Crystal	Space group	Method	ρλ along the worst axis [×10⁻¹⁶ Ω m²]
CuPtPd	No. 107	r2SCAN	9.68
Ba2Y3Te6	C2/m	r2SCAN+rVV10	55.3
Fe5MnTi6	No. 65	r2SCAN	19.3
TiTaNiAu	P4mm	r2SCAN	22.6